{"formula": "tungsten molybdenum sulfide WMoS4", "sg": "Pmn2_1", "xc": "PBE+D3(BJ)", "ρ [g cm⁻³]": 6.409, "average nearest-neighbor distance ⟨dNN⟩ [angstrom]": 2.409, "lattice parameter along the a axis [angstrom]": 3.185, "lattice constant b [angstrom]": 5.686, "c-axis lattice parameter [angstrom]": 11.68, "average distance from the S site to its 3 nearest neighbors [angstrom]": 2.431}